Simulation summary

With DFT-LDA, we obtain for TiN (P-6m2) a net magnetic moment of 0.09 μB/atom.

With r²SCAN, we obtain for C4 Mn2 Mo1 Si1 (P3m1) a net magnetic moment of 0.78 μB/atom.

Calculations on Au4 Mn1 (C2/m) with BEEF-vdW (remark: not the ground state) yield a net magnetic moment of 0.00 μB/atom. In experiments on Au4 Mn1 (Ni4Mo type, I4/m), the saturation moment per atom is 0.83 μB (extrapolated to 0 K).

With HSEsol, we obtain for Cr1 Cu1 Te4 (P2/m) a net magnetic moment of 0.51 μB/atom.

With rVV10, we obtain for Mn1 S4 Sn1 (P2/m) (strained +4.5% in shear between [010] and [001]) a net magnetic moment of 0.47 μB/atom.

Calculations on Co4Al3Si (Im-3m) with GGA-PBEsol yield a net magnetic moment of 0.16 μB/atom.

With HSE, we obtain for RuAu5 (Cmmm) (remark: doubtful: the cell isn't fully relaxed) a net magnetic moment of 0.40 μB/atom.

With vdW-DF-cx, we obtain for karelianite (V$_{2}$O$_{3}$) a net magnetic moment of 0.48 μB/atom.